Simulation summary

an isolated pair of neutral Zn and Pb atoms, lowest electronic state found, head-on collision, by centre-of-mass energy; scalar-relativistic LDA (remark: not checked against measurements; lacks spin-orbit coupling, which matters here); distance of closest approach at 1 eV: 2.002 Å; distance of closest approach at 3 eV: 1.869 Å; distance of closest approach at 10 eV: 1.653 Å; distance of closest approach at 30 eV: 1.419 Å; distance of closest approach at 100 eV: 1.155 Å